Computed values

With HISS, we obtain for NbVIr10 in C2/m a density of states within about 0.4 eV of the Fermi energy of 0.429 states/eV per atom.

With HSE06, we obtain for trigonal VCrC in No. 162 (lattice parameters set to VCrN values) a density of states within about 0.4 eV of the Fermi energy of 0.418 states/eV per atom.